Calculations on Cs2YZn3F12 (R-3m) with r2SCAN meta-GGA yield an optical absorption per unit volume of a small spherical particle in water between 400 and 700 nm of 2.4 μm²/μm³ and an optical absorption per unit volume of a small spherical particle in water between 700 and 1350 nm of 11 μm²/μm³.
With r²SCAN+rVV10, we obtain for Bi7Sb3 (R3m, rhombohedral) an unscreened Drude plasma energy of 1.91 eV, an energy of the lowest-lying plasmon of 14.30 eV, a Q_LSP (−ε′/ε″) at 633 nm of 0.30, a solar absorptance αs (opaque) of 28 %, a T_vis of a 10 nm film of 9 % and a hyperbolic bandwidth of 0.00 eV.